Calculated properties

Compound & Space group & Case & Theory & Remark & Result \\
\hline
In$_2$GaAlP$_3$Sb & Cm, #8 & -1% biaxial strain in the (001) plane & HSE06 & - & calculated VBM–CBM gap 0.9 eV \\
In$_3$Al$_2$P$_2$As$_3$ & R3m, #160 & +1% biaxial strain in the (0001) plane & PBEsol & - & frequency of the lowest Γ-point optical mode (negative values denote imaginary frequencies) 35.22 cm^-1 \\
HfSnPt2Se8 & P2/m & - & HSE06 & doubtful: it includes the strain energy of another functional's geometry & formation energy -0.7 eV per atom \\
CuRh$_3$ & I4/mmm, #139 & on the lattice of IrRh3 & PBEsol & - & ρ$_{ph}$(300 K) in the ab plane 11.57 μΩ·cm; phonon-induced electrical resistivity in the c direction at 300 K 31.58 μΩ·cm; λ 0.385; electronic mean free path at T = 300 K 5.211 nm \\
Ca$_{10}$CuAg & I4/mmm, #139 & +2.4% biaxial strain in the (110) plane & r2SCAN+rVV10 & - & average DOS within approximately ±0.4 eV of the Fermi level 0.979 states/eV per atom; E$_{strain}$ 6.246 meV per atom; ⟨σ$_∥$⟩ (tension positive) 1.120 GPa \\
Al$_2$BAs$_3$ & Imm2, #44 & +1% biaxial strain in the (100) plane & HSE06 & - & calculated minimum direct band gap 1.739 eV; E$_{strain}$ 2.661 meV per atom; ⟨σ$_∥$⟩ (tension positive) 2.174 GPa \\
NbIr$_2$Al & Fm$\bar{3}$m, #225 & - & LDA & without LO-TO splitting & highest phonon wavenumber at q = 0 (without LO–TO splitting) 273 cm^-1 \\
BaGa$_3$Al & I4mm, #107 & - & OFR2 & - & formation energy -0.4 eV per atom \\
ullmannite-type IrSbS & - & - & r2SCAN+D3(BJ) & without LO-TO splitting & highest phonon wavenumber at q = 0 (without LO–TO splitting) 364 cm^-1 \\
RuCu$_8$ & I4/mmm, #139 & - & r2SCAN+rVV10 & - & formation energy 0.1 eV per atom \\
TaMo$_4$ & R$\bar{3}$m, #166 & - & PET-OMat-S (machine-learned potential) & - & frequency of the lowest Γ-point optical mode (negative values denote imaginary frequencies) 170.0 cm^-1 \\
magnesium orthogermanate (Mg$_2$GeO$_4$) & Imma, #74 & - & HISS & - & frequency of the lowest Γ-point optical mode (negative values denote imaginary frequencies) 165.4 cm^-1 \\
Zn$_3$SeTe$_2$ & P3m1, #156 & - & PBEsol & - & incompressibility 54 GPa \\
Ti$_3$TaSi$_2$ & Cmmm, #65 & - & AM05 & - & average DOS within approximately ±0.2 eV of the Fermi level 0.805 states/eV per atom \\
RbAgMgCl4 & I4mm & - & PBEsol & without LO-TO splitting & highest phonon wavenumber at q = 0 (without LO–TO splitting) 365 cm^-1 \\
W2Rh & Fd-3m & on the lattice of Cr2Rh & HSE06 & - & calculated VBM–CBM gap 0.0 eV \\
Ga$_2$Al$_2$B$_2$Sb$_5$P & C2, #5 & - & HSE06 & - & calculated VBM–CBM gap 0.5 eV \\
W2IrNi & Pmm2 & -3% uniaxial strain along [100] & PBEsol & - & V/N 14 Å^3/atom \\
ScCu$_4$Cd & F$\bar{4}$3m, #216 & - & r2SCAN & without LO-TO splitting & highest phonon wavenumber at q = 0 (without LO–TO splitting) 304 cm^-1 \\
In$_6$AlAs$_6$Sb & R3m, #160 & at 1 GPa & r2SCAN & without LO-TO splitting & highest phonon wavenumber at q = 0 (without LO–TO splitting) 361 cm^-1 \\
Mo$_2$Ru & P$\bar{3}$m1, #164 & - & PBEsol & - & formation energy 0.2 eV per atom \\
Y$_3$ScO & Pm$\bar{3}$m, #221 & - & HSE06 & - & average DOS within approximately ±0.2 eV of the Fermi level 0.956 states/eV per atom \\
SrTiSi$_2$O$_7$ & Cmcm, #63 & +1.5% uniaxial strain along [001], other dimensions held & HSE06 & - & calculated minimum direct band gap 5.855 eV; E$_{strain}$ 2.496 meV per atom; uniaxial tensile stress (negative in compression) 4.208 GPa \\
In$_2$AlP$_2$As & P3m1, #156 & +1% biaxial strain in the (0001) plane & N12 & - & E$_{strain}$ 2.219 meV per atom; ⟨σ$_∥$⟩ (tension positive) 1.504 GPa \\
SiSn & Pmma, #51 & +1.2% biaxial strain in the (001) plane & PBEsol & - & V/N 27 Å^3/atom \\
Zr$_3$TiS$_8$ & R$\bar{3}$m, #166 & - & WC & doubtful: it includes the strain energy of another functional's geometry & ΔE$_{mix}$ vs. Fd$\bar{3}$m TiS$_2$ and Fd$\bar{3}$m ZrS$_2$ 8.263 meV per atom \\
Sr3GeO5 & P-43m & - & r2SCAN & - & formation energy -2.7 eV per atom \\
K$_2$Na$_2$SnO$_4$ & C2/m, #12 & on the lattice of K2Na2PbO4 & evGW0@r2SCAN & - & calculated VBM–CBM gap 2.9 eV \\
SnPb$_3$S$_8$ & R$\bar{3}$, #148 & - & r2SCAN & - & harmonic average of the effective mass of holes over crystal directions 0.201 mₑ \\
Sr3Sc2O5Te & P4/mmm & - & MACE-MPA-0 (machine-learned potential) & - & frequency of the lowest Γ-point optical mode (negative values denote imaginary frequencies) -68.08 cm^-1 \\
PdSi$_2$ & Fm$\bar{3}$m, #225 & on the lattice of PdAl2 & WC & - & calculated VBM–CBM gap 0.0 eV \\
InGaY$_4$N$_6$ & Cm, #8 & - & HSE06 & - & calculated VBM–CBM gap 2.1 eV \\